First-principles data

[r²SCAN+D3(BJ)] Na₃LaCl₆(11-20) surface (R-3, No. 148), 14.0 Å film: specific surface energy = 0.39 J m⁻²
[optB88-vdW] SrAu₂Ag₂(100) surface (I4/mmm, No. 139), 6.2 Å film (remark: doubtful: it includes the strain energy of another functional's geometry): specific surface energy = 0.97 J m⁻²
[DFT-LDA] Ta₅NbW₆(001) surface (Immm, No. 71), 20.4 Å film (remark: doubtful: it includes the strain energy of another functional's geometry): specific surface energy = 3.50 J m⁻²
[r²SCAN] Ca₄AuSnN₂(110) surface (Amm2, No. 38), 5.7 Å film: specific surface energy = 0.83 J m⁻²
[PET-OMat-S (machine-learned potential)] PtAu₃(110) surface (Pmmm, No. 47), 7.0 Å film: specific surface energy = 0.91 J m⁻²
[SevenNet-0 (machine-learned potential)] Zr₂N₂O(101) surface (I4/mmm, No. 139), 11.3 Å film: specific surface energy = 0.84 J m⁻²
[DFT-LDA] HgZnO₂(110) surface (I-42d, No. 122), 8.8 Å film (remark: doubtful: it includes the strain energy of another functional's geometry): specific surface energy = 0.64 J m⁻²
[TM] disilver selenide(001) surface (Pnma, No. 62), 13.8 Å film (remark: doubtful: it includes the strain energy of another functional's geometry): specific surface energy = 0.40 J m⁻²
[r²SCAN] MnP-type rhodium monogermanide(001) surface, 12.9 Å film: specific surface energy = 1.65 J m⁻²
[GGA-PBEsol] Au₄InSnSb₂(100) surface (I4/mmm, No. 139), 5.6 Å film: specific surface energy = 0.52 J m⁻²
[GGA-PBEsol] RuIr₄(100) surface (I4/m, No. 87), 15.1 Å film: specific surface energy = 3.76 J m⁻²
[GGA-PBEsol] Fe₆Ga(0001) surface (R-3m, No. 166), 11.4 Å film: specific surface energy = 3.22 J m⁻²
[HSE] PtNi₈(100) surface (I4/mmm, No. 139), 11.2 Å film (remark: doubtful: it includes the strain energy of another functional's geometry): specific surface energy = 1.45 J m⁻²
[GGA-PBEsol] NbRhAl2 (P4/mmm), (110) surface, 10.4 Å film: specific surface energy = 2.11 J m⁻²
[GGA-PBEsol] Zr₅Ni₂(100) surface (C2/c, No. 15), 7.6 Å film: specific surface energy = 2.02 J m⁻²
[MACE-MPA-0 (machine-learned potential)] YIr₂O₆(11-20) surface (P-31m, No. 162), 5.2 Å film (remark: not the ground state): specific surface energy = 1.01 J m⁻²
[SevenNet-l3i5 (machine-learned potential)] Ca₂PtAu(010) surface (P2₁/m, No. 11), 4.4 Å film: specific surface energy = 0.60 J m⁻²
[HSE] MgRh₂Zn₂(100) surface (P4/mbm, No. 127), 6.9 Å film (remark: doubtful: it includes the strain energy of another functional's geometry): specific surface energy = 1.58 J m⁻²
[DFT-LDA] Nb₂CuCS₂(11-20) surface (P3m1, No. 156), 10.0 Å film (remark: doubtful: it includes the strain energy of another functional's geometry): specific surface energy = 1.85 J m⁻²
[GGA-PBEsol] MnFeB₂(010) surface (Amm2, No. 38), 4.3 Å film: specific surface energy = 3.81 J m⁻²
[HSE] VRu2Zn (Fm-3m), (110) surface, 4.2 Å film (remark: doubtful: it includes the strain energy of another functional's geometry): specific surface energy = 2.40 J m⁻²
[r²SCAN] Sc₂GaSn₃(001) surface (I4₁/amd, No. 141), 15.1 Å film: specific surface energy = 0.89 J m⁻²
[GGA-PBEsol] YMnVSi2 (I-4m2), (100) surface, 5.7 Å film (remark: doubtful): specific surface energy = 2.26 J m⁻²
[DFT-LDA] CoCu3Al (I4mm), (110) surface, 3.8 Å film (remark: doubtful: it includes the strain energy of another functional's geometry): specific surface energy = 1.84 J m⁻²